Calculated properties

crystal; space group; case; theory; remark; energy of cleavage [J/m2]
tantalum(IV) selenide (TaSe₂); No. 166; nanosheet, 1 monolayer; optB88-vdW; -; 0.42
Sb₃Se₄; No. 166; nanosheet, 1 monolayer; rVV10; -; 0.40
boron monoselenide (BSe); No. 166; nanosheet, 1 monolayer; LDA; -; 0.13
romarchite (tin(II) oxide); -; nanosheet, 1 monolayer; rev-vdW-DF2; -; 0.41
SrMg₂I₆; No. 12; nanosheet, 1 monolayer; HSE06+D3; -; 0.12
Hf₂S₃Te; No. 12; nanosheet, 1 monolayer; r²SCAN+D3(BJ); -; 0.33
In2Ga2Se5Te; Cm; sheet, 2 layers; r²SCAN+D4; -; 0.27
NbCoTe₂; No. 156; nanosheet, 1 monolayer; PET-OMat-S+D3(BJ) (machine-learned potential); -; 0.61
LaI3; Cmcm; sheet, 2 layers; rVV10; -; 0.31
V₂CdBr₆; No. 12; nanosheet, 1 monolayer; HSE06+D3; not the ground state; 0.16
Zr₃TiTe₈; No. 166; nanosheet, 1 monolayer; rVV10; -; 0.39
Li₂PtBr₆; No. 162; nanosheet, N = 3 layers; HSE06+D3; -; 0.15
Mo2ReS5Te; Cm; sheet, 2 layers; r²SCAN+D3(BJ); -; 0.47
CeH2P2O6; P-3m1; sheet, 1 layer; r²SCAN+D4; -; 0.24
CoO₈Cl₂; No. 148; nanosheet, 1 monolayer; r²SCAN+rVV10; -; 0.20
BiSbSe₂Te; No. 160; nanosheet, 1 monolayer; LDA; -; 0.42
Sn2PtS6; C2/m; sheet, 2 layers; r²SCAN+D3(BJ); -; 0.33
Hf₄TiSSe₉; No. 8; nanosheet, N = 2 layers; vdW-DF3-opt1; doubtful: differences from other cells or methods may come from unequal k-meshes, smearings or other settings; 0.34
WMo₂S₅Te; No. 8; nanosheet, N = 3 layers; rVV10; -; 0.52
Cu2SnCl6; R3; sheet, 4 layers; r²SCAN+D3(BJ); -; 0.27
Sn₄GeS₄Se₆; No. 8; nanosheet, 1 monolayer; PET-MAD-S 1.6+D3(BJ) (machine-learned potential); -; 0.30
WReS4; Pmmn; sheet, 1 layer; r²SCAN+rVV10; -; 0.41
Sn2HfSiO6; R3; sheet, 1 layer; rVV10; -; 0.34
tritin tetraoxide (Sn₃O₄); No. 14; nanosheet, N = 2 layers; r²SCAN+D3(BJ); -; 0.39
Hf2S3Se; P21/m; sheet, 3 layers; r²SCAN+D3(BJ); -; 0.35
SbSe₂; No. 164; nanosheet, N = 2 layers; r²SCAN+D3(BJ); -; 0.36
In₄S₃Se₃; No. 6; nanosheet, N = 2 layers; rVV10; -; 0.44
HfSnPtSe₆; No. 8; nanosheet, 1 monolayer; rVV10; -; 0.41
HfSn₂S₄Se₂; No. 12; nanosheet, 1 monolayer; r²SCAN+D3(BJ); -; 0.30
Sn₄GeSe₁₀; No. 12; nanosheet, N = 2 layers; r²SCAN+D3(BJ); -; 0.31
In₈Te₂Se₃S₃; No. 8; nanosheet, 1 monolayer; r²SCAN+D3(BJ)-ATM; -; 0.21
MoSSe; No. 51; nanosheet, N = 2 layers; r²SCAN+D3(BJ); -; 0.46